PtS3Se5V3 (P3m1) / r2SCAN+rVV10 / density of states within about 0.4 eV of the Fermi level: 0.481 states/eV per atom / spin polarisation near the Fermi level: 80.70 % / largest spin moment on one atom: 1.285 μB
HfMn4Zn (F-43m) / PBEsol+SOC / density of states within about 0.4 eV of the Fermi level: 1.269 states/eV per atom
Co5S6Ti (P-31m) / PBEsol+SOC / density of states within about 0.4 eV of the Fermi level: 0.882 states/eV per atom
L12 Cu3Pt / HSE06 / density of states within about 0.4 eV of the Fermi level: 0.249 states/eV per atom
Au2CdPd6Zn3 (I4mm) / r²SCAN / density of states within about 0.4 eV of the Fermi level: 0.236 states/eV per atom
Ni3PdZn4As4 (P-43m) / HSEsol / density of states within about 0.4 eV of the Fermi level: 0.282 states/eV per atom / energy of mixing from NiZnAs and PdZnAs in the F-43m structure: -0.231 meV/atom
C3Ge8Sn (Pmm2) / r2SCAN+SOC / density of states within about 0.4 eV of the Fermi level: 0.164 states/eV per atom
Ti2MoC2Si (P3m1) / LDA / density of states within about 0.4 eV of the Fermi level: 0.421 states/eV per atom
Ge2Mo3Sn (P3m1) / HSE06 / density of states within about 0.4 eV of the Fermi level: 0.392 states/eV per atom / spin polarisation near the Fermi level: 5.18 % / largest spin moment on one atom: 2.847 μB
Sr6Ag3AlSn2 (C2), +1% uniaxial strain along [001] / PBEsol / density of states within about 0.4 eV of the Fermi level: 0.719 states/eV per atom / energy relative to the unstrained cell: 0.446 meV/atom / uniaxial stress, positive in tension: 0.354 GPa
Mg6Zr2NbPb3 (C2/m) / r2SCAN+rVV10 / density of states within about 0.4 eV of the Fermi level: 0.486 states/eV per atom
AgBaSn (C2) / BEEF-vdW / density of states within about 0.4 eV of the Fermi level: 0.366 states/eV per atom